Computed values

zinc-blende SiGe, +1.5% biaxial strain parallel to (001), zero out-of-plane strain
functional: SevenNet-0 (machine-learned potential)
lowest optical phonon at the zone centre (negative if imaginary): 324.5 cm⁻¹